DFT results

* Fe₂Rh₆B (1 1 1) (Fm-3m, No. 225), 17.9 Å thick film: r2SCAN surface formation energy 2.2 J m-2
* Zr₂Ta₂MoC₅ (0 1 0) (Imm2, No. 44), 9.0 Å thick film: r2SCAN+rVV10 surface formation energy 1.8 J m-2
* SrRhAs (P63/mmc), (11-20) surface, 4.2 Å film: HSE06 (remark: doubtful: it includes the strain energy of another functional's geometry) surface formation energy 0.9 J m-2
* AgTeSe₄ (1 1 0) (P2/c, No. 13), 7.9 Å thick film: WC (remark: doubtful: it includes the strain energy of another functional's geometry) surface formation energy 0.1 J m-2
* CsF₂ (0 0 1) (I4/mmm, No. 139), 17.8 Å thick film: LDA (remark: doubtful: it includes the strain energy of another functional's geometry) surface formation energy 0.2 J m-2
* RhCo3Pt (R3m), (11-20) surface, 3.9 Å film: PBEsol surface formation energy 2.6 J m-2
* KScO2 (P63/mmc), (11-20) surface, 8.0 Å film: LDA (remark: doubtful: it includes the strain energy of another functional's geometry) surface formation energy 1.2 J m-2
* Rh5Ni4 (I4/mmm), (101) surface, 13.2 Å film: PET-OMat-S (machine-learned potential) surface formation energy 2.1 J m-2
* YNbN2O (Pmc21), (010) surface, 6.2 Å film: HSE06 surface formation energy 0.7 J m-2
* Li2ZnSi (P63/mmc), (0001) surface, 16.3 Å film: PBEsol surface formation energy 0.4 J m-2
* Ag₂Te₂Se (1 0 0) (C2/m, No. 12), 10.4 Å thick film: vdW-DF2 (remark: doubtful: it includes the strain energy of another functional's geometry) surface formation energy 0.4 J m-2
* Ru₃Ir₂Ni (11-20) (P3m1, No. 156), 4.0 Å thick film: r2SCAN surface formation energy 3.1 J m-2